Relaxed structures from a DFT study of these cases:
- C on O's site with added H near the interface of amorphous HfO2 on amorphous InGa3Zn2O8
- C on O's site near the interface of amorphous HfO2 on amorphous InGa3Zn2O8

They can include metastable forms and reference structures, such as a clean host or a free molecule. Learned potentials proposed many of the starting structures, and made any amorphous part.

A periodic cell (CGa30HHf40In10O159Zn20, charge -1), relaxed in r2SCAN:
261
Lattice="11 0 0 0 11 0 0 0 25.96" pbc="T T T"
O 6.309 8.361 0.007
Ga 0.86 4.818 0.214
O 0.64 1.316 0.377
Ga 1.82 9.318 0.559
O 4.517 5.729 0.716
O 4.278 10.981 0.652
O 0.605 7.959 0.769
O 3.474 8.451 0.902
Zn 4.765 1.879 1.007
O 10.265 5.792 0.96
In 9.722 2.435 1.102
O 7.683 9.956 1.334
Zn 7.276 0.855 1.716
O 1.842 5.49 1.681
O 7.194 5.857 1.704
Zn 7.096 7.962 1.804
In 9.779 9.832 1.84
O 1.024 10.336 1.919
Ga 1.403 1.29 2.134
O 6.242 2.613 2.122
Zn 5.75 4.561 2.13
Ga 4.52 9.776 2.09
O 3.159 2.022 2.179
Ga 0.516 6.757 2.274
O 9.079 7.789 2.294
O 0.585 3.035 2.38
O 9.34 0.866 2.471
Ga 8.905 5.581 2.536
In 3.474 6.776 2.459
O 8.889 3.7 2.579
Zn 2.648 3.837 2.697
O 5.252 8.088 2.842
O 5.764 0.074 2.978
O 1.707 7.861 3.137
O 4.252 4.918 3.345
O 3.345 10.162 3.456
O 10.597 5.784 3.563
Zn 4.033 0.998 3.737
Zn 7.556 2.824 3.66
Ga 1.503 9.671 3.729
Ga 0.192 4.067 3.91
O 1.202 0.763 4.046
O 10.305 9.662 3.975
O 8.169 6.078 4.248
In 10.113 0.822 4.516
O 1.93 4.3 4.546
In 9.075 7.961 4.471
Ga 6.764 10.684 4.457
O 7.129 8.918 4.634
Ga 5.464 7.917 4.707
O 3.508 6.94 4.827
O 8.031 1.03 4.909
O 6.539 3.635 5.019
O 10.329 2.963 5.088
Ga 3.498 5.09 5.132
O 3.69 2.009 5.267
Ga 7.226 5.216 5.535
O 1.624 9.312 5.566
O 5.95 6.503 5.724
O 5.891 0.262 5.958
In 1.911 1.312 6.059
Ga 2.784 8.044 6.109
Zn 5.061 2.948 6.194
O 4.592 8.719 6.311
O 9.761 7.91 6.417
O 10.859 0.35 6.514
Zn 0.037 9.324 6.674
Ga 7.498 1.112 6.775
O 4.129 4.629 6.782
Ga 10.543 3.392 6.885
Ga 4.756 10.401 7.101
O 7.991 5.202 7.224
O 10.572 5.17 7.282
O 3.042 0.015 7.361
Zn 5.689 7.261 7.433
O 6.376 2.364 7.51
O 1.119 2.632 7.46
O 9.14 2.326 7.58
Ga 9.146 6.639 7.6
O 2.034 7.455 7.67
O 8.389 10.763 7.739
Ga 10.018 0.641 8.206
O 7.452 7.676 8.214
Zn 0.951 5.866 8.29
O 0.36 9.866 8.616
O 5.838 10.414 8.558
In 7.73 3.635 8.661
Ga 4.258 4.75 8.736
Ga 7.464 9.45 8.818
O 4.562 6.723 8.897
Ga 2.197 10.388 8.895
O 3.911 2.964 8.982
Zn 5.418 1.648 9.108
Zn 2.041 2.574 9.219
O 10.2 6.98 9.188
Ga 2.835 7.441 9.412
O 6.075 4.722 9.461
O 3.479 9.202 9.507
O 2.38 5.553 9.575
O 1.957 0.776 9.968
O 9.965 1.033 10.03
O 7.176 2.081 10.039
Ga 10.691 8.785 10.011
O 8.904 9.45 10.142
In 6.361 6.663 10.215
O 8.823 4.262 10.461
O 6.386 8.837 10.466
O 4.718 0.69 10.591
O 0.93 3.352 10.583
O 1.338 7.967 10.577
Ga 4.843 9.895 10.646
Ga 9.557 5.964 10.665
Ga 8.323 0.935 10.897
Zn 0.588 0.563 11.179
O 8.184 6.981 11.206
Ga 1.862 4.815 11.349
Zn 7.299 3.546 11.602
O 3.576 4.146 11.585
O 10.991 5.503 11.676
Ga 7.879 8.932 11.686
O 0.052 9.698 11.838
In 4.449 2.19 11.916
In 10.349 3.202 11.936
O 5.278 6.609 11.995
O 7.485 10.832 12.118
O 8.607 2.087 12.384
O 4.461 9.399 12.378
Ga 1.147 8.159 12.469
Ga 4.954 4.929 12.559
O 2.09 6.452 12.81
O 0.17 1.332 12.914
O 3.024 1.128 12.994
C 6.002 3.313 13.039
O 1.29 3.859 13.235
Zn 5.67 8.129 13.203
O 10.619 7.556 13.448
O 7.583 8.365 13.39
Zn 10.264 10.53 13.394
Zn 3.398 10.3 13.608
O 9.679 4.283 13.736
Hf 0.207 5.628 13.797
Hf 7.354 1.239 13.886
Hf 1.71 2.132 14.039
O 2.126 8.708 14.06
O 4.26 5.266 14.33
Zn 9.036 7.795 14.509
Hf 3.13 6.899 14.627
O 8.739 10.928 14.551
H 6.944 5.793 14.892
O 4.919 7.81 14.972
O 5.649 1.72 15.087
O 0.136 10.439 15.148
Hf 5.081 3.647 15.198
O 8.511 2.29 15.269
O 1.605 5.693 15.308
O 6.017 10.306 15.309
O 3.109 2.942 15.469
O 7.03 5.07 15.527
O 2.98 10.83 15.458
O 10.037 6.013 15.578
Hf 9.052 4.21 15.713
O 0.624 1.909 15.757
Hf 9.863 0.83 16.024
O 8.017 7.874 16.14
Hf 1.511 9.435 16.115
Hf 4.715 0.4 16.343
Hf 6.158 8.654 16.409
O 2.618 7.631 16.586
O 10.933 8.101 16.817
O 10.888 4.03 16.91
Hf 0.633 6.2 17.023
Hf 1.814 2.939 17.157
O 5.411 3.905 17.171
O 9.809 10.403 17.514
O 8.358 4.297 17.613
O 5.403 7.093 17.623
O 4.698 9.658 17.593
O 5.988 1.09 17.774
O 9.5 1.857 17.835
Hf 9.06 8.465 17.821
O 3.449 1.788 17.883
Hf 6.731 5.535 17.928
O 2.03 10.099 17.899
O 2.095 4.781 17.993
O 7.291 9.512 18.076
Hf 3.596 8.014 18.41
O 0.976 1.756 18.622
O 8.152 6.795 18.721
Hf 10.003 3.637 18.823
O 10.695 5.723 18.839
Hf 5.229 2.727 18.864
O 1.619 7.485 19.009
Hf 10.105 0.466 19.205
Hf 2.624 0.455 19.337
Hf 6.512 10.941 19.383
O 6.044 4.674 19.545
O 10.09 8.373 19.59
O 3.777 6.364 19.67
O 6.914 2.05 19.878
Hf 1.738 5.589 19.911
O 4.604 0.877 20.029
O 3.313 9.374 20.047
O 8.776 4.487 20.176
O 0.744 10.733 20.19
O 8.43 10.786 20.174
O 0.655 3.893 20.303
Hf 9.426 6.436 20.427
O 9.801 2.089 20.452
O 4.12 3.384 20.457
Hf 0.905 8.726 20.536
O 6.174 9.737 21.038
O 2.308 1.581 21.147
Hf 4.687 5.269 21.218
Hf 7.611 3.252 21.321
O 0.372 6.733 21.268
O 8.06 7.643 21.338
Hf 0.505 2.298 21.526
O 2.606 5.528 21.751
Hf 4.355 9.008 21.863
Hf 8.163 9.58 21.861
Hf 4.164 1.972 22.029
O 6.597 4.861 22.036
O 5.279 7.147 22.003
O 10.299 9.419 21.975
O 2.269 8.389 22.128
O 9.102 5.607 22.412
O 6.186 2.117 22.521
O 4.169 10.924 22.521
O 4.205 3.948 22.926
Hf 7.236 6.627 22.942
O 8.669 2.788 22.981
O 0.436 3.467 23.129
Hf 1.613 6.713 23.084
O 0.415 0.916 23.235
O 7.267 8.649 23.535
O 8.706 10.723 23.522
Hf 10.702 10.121 23.785
Hf 9.613 4.381 23.919
O 3.147 1.679 24.029
O 0.311 8.152 23.973
O 4.284 8.893 24.008
Hf 7.077 2.166 24.415
O 3.108 6.346 24.392
O 0.304 5.753 24.526
O 5.804 5.942 24.466
Hf 3.907 10.826 24.56
O 6.059 0.264 24.666
Hf 1.248 2.17 24.659
O 8.525 6.433 24.692
Hf 4.13 4.467 24.815
O 1.897 10.238 24.939
O 8.015 3.865 25.127
Hf 7.507 9.949 25.173
O 5.399 2.97 25.4
Hf 10.186 7.326 25.422
Hf 4.651 7.436 25.362
O 10.664 3.469 25.534
O 2.32 3.803 25.477
O 9.623 9.381 25.546
Zn 7.187 5.447 25.819
O 8.196 1.22 25.875

A periodic cell (CGa30HHf40In10O159Zn20, charge +5), relaxed in r2SCAN:
261
Lattice="11 0 0 0 11 0 0 0 25.96" pbc="T T T"
Ga 0.901 4.912 0.204
O 0.631 1.388 0.498
Ga 1.861 9.351 0.576
O 4.561 5.727 0.709
O 0.685 7.952 0.722
O 4.419 10.951 0.658
O 10.272 5.834 0.939
O 3.515 8.463 0.92
Zn 4.848 1.865 0.968
In 9.717 2.432 1.095
O 7.703 9.936 1.355
O 1.853 5.577 1.695
O 7.277 5.873 1.669
Zn 7.305 0.835 1.767
Zn 7.168 7.951 1.802
In 9.808 9.864 1.885
O 1.025 10.333 1.943
Zn 5.778 4.587 2.023
O 3.231 1.977 2.13
Ga 4.588 9.776 2.126
Ga 1.451 1.307 2.203
O 6.238 2.631 2.15
Ga 0.464 6.828 2.284
O 9.209 7.826 2.323
Zn 2.73 3.855 2.374
O 9.364 0.873 2.504
Ga 8.947 5.503 2.549
In 3.464 6.828 2.453
O 0.837 3.133 2.563
O 8.889 3.647 2.577
O 5.327 8.075 2.826
O 5.827 0.064 3.042
O 1.67 7.88 3.203
O 4.212 4.838 3.293
O 3.379 10.183 3.457
O 10.61 5.768 3.574
Zn 4.117 1.038 3.699
Zn 7.515 2.841 3.67
Ga 1.538 9.692 3.735
O 1.209 0.733 4.072
Ga 0.405 4.161 4.051
O 10.315 9.686 4.103
O 8.143 6.069 4.24
In 10.111 0.852 4.526
In 9.105 7.934 4.466
Ga 6.781 10.611 4.526
O 3.63 6.982 4.722
Ga 5.523 7.817 4.692
O 7.144 8.841 4.742
O 8.032 0.983 4.957
O 10.38 2.981 5.06
O 1.895 4.702 5.073
Ga 3.737 5.114 5.092
O 3.692 2.019 5.247
O 6.611 3.564 5.174
Ga 7.306 5.189 5.58
O 1.721 9.401 5.623
O 5.837 6.293 5.723
O 5.905 0.19 6.045
In 1.983 1.138 6.027
Ga 2.819 8.028 6.018
Zn 5.065 2.863 6.226
O 4.618 8.658 6.346
O 9.873 7.813 6.39
Zn 0.002 9.355 6.529
O 10.866 0.359 6.585
Ga 7.484 1.091 6.777
Ga 10.529 3.254 6.856
O 3.941 4.544 6.928
Zn 1.774 5.164 7.022
O 8.219 5.15 7.211
Ga 4.787 10.308 7.172
O 1.238 2.652 7.303
O 10.881 4.971 7.385
Ga 9.645 6.359 7.447
Zn 5.569 7.194 7.404
O 3.111 0.018 7.464
O 2.166 7.114 7.478
O 9.142 2.24 7.604
O 6.326 2.277 7.617
O 8.336 10.711 7.769
Ga 9.963 0.526 8.263
O 7.235 7.617 8.296
In 7.757 3.57 8.612
O 0.341 9.812 8.639
O 5.777 10.294 8.73
Ga 7.449 9.367 8.773
Ga 4.295 4.647 8.865
Ga 2.172 10.294 8.885
Zn 1.865 2.575 9.043
O 4.576 6.642 8.982
O 10.097 6.954 9.16
Zn 5.483 1.437 9.252
O 3.883 2.834 9.294
Ga 2.724 7.239 9.293
O 6.141 4.631 9.516
O 3.362 9.042 9.523
O 2.562 5.351 9.613
Ga 10.638 8.646 9.935
O 1.964 0.724 9.973
O 9.906 1.013 10.106
O 7.141 2.084 10.127
In 6.432 6.622 10.078
O 8.855 9.32 10.103
O 8.997 4.074 10.354
Ga 9.788 5.73 10.462
O 1.245 7.782 10.6
O 6.352 8.649 10.71
Ga 4.769 9.71 10.672
O 1.228 3.07 10.807
O 4.862 0.532 10.882
Ga 8.284 0.996 11.039
Zn 0.537 0.444 11.188
In 3.368 1.911 11.25
O 8.367 6.736 11.203
Ga 1.984 4.767 11.253
Zn 7.139 3.568 11.47
O 0.12 5.262 11.608
Ga 7.931 8.959 11.691
O 10.948 9.667 11.834
In 10.325 3.089 11.912
O 3.529 3.84 12.074
H 8.201 6.6 12.151
O 5.907 6.02 12.32
O 7.847 10.718 12.307
Ga 1.027 8.204 12.418
O 4.351 9.032 12.377
O 8.184 2.166 12.552
C 6.485 4.956 12.716
O 2.667 0.764 12.82
O 10.919 1.312 12.883
O 2.162 6.031 12.934
Zn 5.709 7.94 13.214
O 10.566 7.434 13.293
O 7.645 8.117 13.288
Zn 10.111 10.51 13.411
O 9.553 4.28 13.539
O 1.139 3.553 13.632
Zn 3.404 10.125 13.586
Hf 0.156 5.547 13.716
Ga 2.876 4.188 13.756
O 6.731 4.816 13.994
O 2.004 8.635 13.962
Hf 7.407 0.962 14.119
Hf 1.54 1.503 14.27
Zn 8.983 7.708 14.581
O 4.082 5.269 14.665
Hf 3.056 7.077 14.781
O 5.755 2.088 14.889
O 8.839 10.801 14.881
O 4.909 7.913 14.988
O 0.39 10.876 14.996
O 6.073 10.565 15.111
O 3.141 2.779 15.169
O 8.508 2.274 15.341
Hf 8.647 4.283 15.347
O 9.761 6.019 15.308
O 1.428 5.814 15.377
O 2.93 10.949 15.386
Hf 5.273 3.933 15.518
O 0.658 2.198 16.063
Hf 9.96 1.064 16.195
O 7.893 7.843 16.247
Hf 4.699 0.668 16.255
Hf 6.152 8.908 16.339
Hf 1.285 9.568 16.339
O 6.944 4.723 16.494
O 2.632 7.955 16.56
O 10.81 8.023 16.685
Hf 0.123 5.988 16.911
O 9.935 4.243 16.965
Hf 2.232 2.981 17.162
O 4.387 3.854 17.26
O 4.747 9.939 17.415
O 10.349 10.443 17.389
O 6.053 1.336 17.657
O 5.424 7.458 17.719
O 3.52 1.566 17.812
Hf 9.112 8.677 17.785
O 1.625 4.732 17.91
O 7.458 9.856 17.916
O 9.531 1.76 18.038
Hf 6.76 6.051 18.029
O 2.098 10.136 17.989
Hf 3.514 8.277 18.445
O 1.184 2.043 18.685
O 8.352 6.973 18.762
Hf 5.28 2.87 18.898
Hf 10.406 3.494 18.92
O 10.742 5.881 18.912
O 1.616 7.751 19.156
O 5.968 4.876 19.314
Hf 6.585 0.171 19.38
Hf 10.141 0.29 19.371
Hf 2.733 0.546 19.444
O 3.69 6.424 19.501
O 10.09 9.01 19.511
O 8.805 4.381 19.802
O 6.995 2.235 19.861
Hf 1.706 5.789 19.87
O 4.732 1.041 20.018
O 3.517 9.575 20.049
O 0.891 10.892 20.311
O 8.399 10.962 20.296
O 4.154 3.478 20.441
O 10.014 2.05 20.517
O 0.684 4.042 20.472
Hf 9.46 6.255 20.488
Hf 0.859 8.869 20.69
O 6.242 9.791 20.938
Hf 4.638 5.372 21.142
O 2.459 1.671 21.211
O 0.302 6.862 21.292
Hf 7.788 3.347 21.384
O 8.252 7.609 21.393
Hf 0.65 2.321 21.645
O 2.612 5.684 21.694
O 6.583 4.927 21.838
O 5.312 7.207 21.929
Hf 4.46 9.12 21.888
Hf 8.165 9.593 21.879
O 10.315 9.539 22.007
Hf 4.282 2.094 22.102
O 2.346 8.49 22.106
O 9.038 5.227 22.218
O 4.298 0.024 22.546
O 6.308 2.239 22.509
O 4.232 4.062 22.895
Hf 7.194 6.626 22.893
O 8.777 2.733 23.056
Hf 1.694 6.81 23.119
O 0.562 3.486 23.241
O 0.48 0.959 23.309
O 7.207 8.662 23.475
O 8.699 10.725 23.547
Hf 10.703 10.193 23.847
Hf 9.687 4.366 23.971
O 0.37 8.241 23.972
O 4.322 8.94 24.027
O 3.239 1.769 24.077
Hf 7.169 2.163 24.435
O 5.858 5.958 24.438
O 3.165 6.382 24.393
O 0.36 5.808 24.495
O 8.645 6.389 24.494
Hf 3.971 10.88 24.588
O 6.118 0.301 24.658
Hf 1.328 2.192 24.765
Hf 4.187 4.481 24.826
O 1.953 10.359 25.009
O 8.098 3.867 25.177
Hf 7.518 9.948 25.189
O 5.474 3.005 25.389
Hf 10.226 7.369 25.4
Hf 4.695 7.47 25.376
O 10.734 3.512 25.595
O 2.389 3.846 25.585
O 9.632 9.387 25.557
Zn 7.29 5.506 25.768
O 8.237 1.206 25.921
O 6.407 8.305 25.937

A periodic cell (CGa30HHf40In10O159Zn20, charge +5), relaxed in r2SCAN:
261
Lattice="11 0 0 0 11 0 0 0 25.96" pbc="T T T"
Ga 0.897 4.836 0.242
O 0.62 1.272 0.391
Ga 1.859 9.301 0.577
O 4.552 5.706 0.698
O 0.699 7.89 0.726
O 4.346 10.958 0.675
O 10.271 5.791 0.94
O 3.522 8.438 0.93
Zn 4.79 1.876 1
In 9.743 2.405 1.123
O 7.676 9.928 1.359
O 1.858 5.482 1.729
O 7.236 5.864 1.67
Zn 7.281 0.83 1.76
Zn 7.129 7.944 1.829
In 9.782 9.831 1.879
O 1.02 10.297 1.929
Ga 1.416 1.264 2.133
Zn 5.774 4.561 2.081
Ga 4.551 9.752 2.13
O 3.17 1.998 2.166
O 6.23 2.598 2.156
Ga 0.519 6.764 2.287
O 9.146 7.79 2.31
O 0.609 3.01 2.381
O 9.332 0.841 2.507
Ga 8.921 5.546 2.526
In 3.485 6.756 2.485
O 8.886 3.679 2.559
Zn 2.682 3.813 2.706
O 5.277 8.046 2.874
O 5.8 0.033 3.037
O 1.71 7.844 3.185
O 4.298 4.893 3.368
O 3.354 10.154 3.47
Zn 7.566 2.82 3.65
O 10.595 5.765 3.563
Zn 4.093 1 3.684
Ga 1.517 9.656 3.73
Ga 0.223 4.052 3.888
O 1.194 0.735 4.042
O 10.338 9.639 4.056
O 8.146 6.056 4.24
In 10.114 0.802 4.522
In 9.111 7.913 4.473
Ga 6.783 10.61 4.512
O 1.952 4.269 4.57
Ga 5.523 7.826 4.724
O 7.154 8.845 4.702
O 3.533 6.895 4.864
O 8.05 0.952 4.958
O 10.263 2.954 5.015
O 6.665 3.519 5.149
Ga 3.533 5.035 5.152
O 3.75 1.944 5.26
Ga 7.253 5.173 5.54
O 1.687 9.381 5.611
O 5.925 6.4 5.778
In 1.976 1.183 5.976
O 5.958 0.166 6.069
Ga 2.828 8.068 6.069
Zn 5.123 2.851 6.173
O 9.776 7.884 6.449
O 4.637 8.657 6.389
O 10.874 0.342 6.586
Zn 0.011 9.344 6.596
Ga 7.529 1.082 6.779
Ga 10.515 3.348 6.777
O 4.13 4.506 6.846
O 1.176 2.683 7.218
Ga 4.813 10.326 7.182
O 10.569 5.106 7.269
O 8.003 5.178 7.253
O 3.128 0.03 7.422
Zn 5.676 7.209 7.466
O 6.356 2.266 7.613
O 9.171 2.274 7.587
Ga 9.193 6.577 7.586
O 2.123 7.453 7.669
O 8.374 10.74 7.832
Zn 1.068 5.879 7.96
Ga 10.003 0.594 8.265
O 7.431 7.588 8.309
In 7.781 3.573 8.608
Ga 4.322 4.668 8.722
O 0.401 9.834 8.664
O 5.833 10.265 8.744
Ga 7.532 9.368 8.834
Zn 1.855 2.549 8.915
Ga 2.211 10.337 8.857
O 4.614 6.658 9.04
Zn 5.566 1.485 9.222
O 3.837 2.909 9.228
O 10.265 6.929 9.167
O 2.414 5.455 9.417
Ga 2.869 7.402 9.414
O 6.117 4.608 9.511
O 3.454 9.177 9.578
O 2.013 0.791 9.918
Ga 10.742 8.681 9.978
O 9.969 1.011 10.13
O 7.253 2.047 10.108
O 8.948 9.315 10.143
In 6.461 6.551 10.213
O 8.998 4.133 10.375
O 1.056 3.099 10.624
Ga 9.668 5.85 10.577
Ga 4.898 9.831 10.631
O 1.378 7.824 10.652
O 6.388 8.646 10.696
O 4.938 0.663 10.854
Ga 8.332 0.877 11.029
Ga 1.812 4.738 11.003
In 3.41 2.022 11.143
Zn 0.641 0.495 11.211
O 8.291 6.815 11.239
Zn 7.268 3.52 11.442
O 0.138 5.39 11.602
Ga 8.026 8.719 11.7
O 0.088 9.687 11.847
In 10.289 3.068 11.893
O 3.377 4.044 11.876
O 7.86 10.609 12.287
O 5.871 5.853 12.421
O 4.372 9.259 12.365
O 8.247 2.078 12.54
Ga 1.122 8.191 12.481
O 2.607 0.916 12.663
C 6.576 4.842 12.706
O 10.954 1.334 12.927
O 2.16 6.28 13.044
O 10.608 7.516 13.371
O 7.605 8.244 13.436
Zn 5.766 8.519 13.358
Zn 10.234 10.487 13.413
O 1.131 3.644 13.5
O 9.556 4.28 13.51
Zn 3.372 10.333 13.53
Ga 2.818 4.404 13.592
Hf 0.133 5.586 13.71
H 4.891 5.774 13.681
O 6.77 4.601 13.991
Hf 7.491 0.86 14.09
O 2.038 8.796 14.062
Hf 1.606 1.633 14.235
O 4.278 5.422 14.402
Zn 8.931 7.625 14.593
Hf 3.003 7.204 14.829
O 5.807 2.008 14.926
O 8.96 10.773 14.861
O 3.19 3.123 15.015
O 4.874 7.955 15.003
O 6.169 10.464 15.123
O 0.528 10.933 15.056
O 3.117 0.347 15.205
O 8.572 2.224 15.315
Hf 8.642 4.23 15.321
O 9.766 5.978 15.302
O 1.466 5.765 15.381
Hf 5.244 3.829 15.451
O 0.718 2.307 16.01
Hf 10.049 1.078 16.17
Hf 4.808 0.58 16.301
O 7.858 7.692 16.331
Hf 6.171 8.82 16.4
Hf 1.124 9.502 16.411
O 6.935 4.644 16.47
O 2.546 7.935 16.623
O 10.752 7.952 16.725
Hf 0.133 5.92 16.919
O 9.928 4.212 16.971
Hf 2.29 3.026 17.147
O 4.412 3.863 17.22
O 4.744 9.875 17.425
O 10.334 10.389 17.361
O 6.125 1.315 17.687
O 5.389 7.377 17.713
O 3.588 1.585 17.77
Hf 9.075 8.593 17.848
O 1.661 4.752 17.919
O 7.443 9.789 17.944
O 2.108 10.181 17.911
O 9.591 1.716 18.019
Hf 6.763 5.987 17.997
Hf 3.495 8.24 18.479
O 1.263 2.072 18.638
O 8.309 6.922 18.827
Hf 5.299 2.853 18.895
Hf 10.4 3.464 18.93
O 10.726 5.857 18.91
O 1.594 7.759 19.17
O 5.967 4.842 19.303
Hf 6.586 0.152 19.424
Hf 10.124 0.237 19.369
Hf 2.736 0.559 19.398
O 3.669 6.41 19.523
O 10.075 8.987 19.526
O 8.807 4.331 19.817
O 6.992 2.21 19.893
Hf 1.685 5.783 19.891
O 4.732 1.013 20.001
O 3.502 9.56 20.043
O 0.901 10.861 20.246
O 8.4 10.939 20.321
O 4.166 3.45 20.438
O 10.046 1.998 20.488
O 0.685 4.017 20.457
Hf 9.45 6.215 20.514
Hf 0.864 8.861 20.737
O 6.247 9.769 20.964
O 2.46 1.645 21.184
Hf 4.621 5.344 21.166
O 0.29 6.839 21.294
Hf 7.763 3.335 21.419
O 8.281 7.591 21.43
Hf 0.653 2.287 21.639
O 2.592 5.654 21.707
O 6.564 4.912 21.846
O 5.306 7.186 21.924
Hf 4.452 9.098 21.9
Hf 8.178 9.572 21.915
O 10.337 9.546 22.019
Hf 4.269 2.069 22.116
O 2.34 8.46 22.12
O 9.015 5.188 22.226
O 4.295 0.001 22.546
O 6.289 2.216 22.525
O 4.218 4.04 22.903
Hf 7.182 6.613 22.911
O 8.76 2.702 23.067
Hf 1.673 6.769 23.148
O 0.53 3.468 23.21
O 0.498 0.922 23.273
O 7.2 8.642 23.49
O 8.717 10.687 23.577
Hf 10.734 10.167 23.889
Hf 9.669 4.341 23.991
O 0.337 8.196 23.969
O 4.332 8.917 24.024
O 3.223 1.726 24.059
O 5.848 5.946 24.433
O 3.155 6.373 24.397
Hf 7.147 2.143 24.462
O 0.348 5.767 24.511
O 8.633 6.362 24.502
Hf 3.956 10.85 24.596
O 6.101 0.269 24.68
Hf 1.311 2.181 24.731
Hf 4.172 4.465 24.849
O 1.943 10.258 24.973
O 8.064 3.854 25.173
Hf 7.515 9.932 25.208
O 5.442 2.975 25.399
Hf 10.217 7.326 25.423
Hf 4.687 7.45 25.391
O 2.366 3.822 25.524
O 10.718 3.464 25.578
O 9.64 9.355 25.59
Zn 7.258 5.484 25.779
O 8.231 1.188 25.921
O 6.394 8.29 25.952
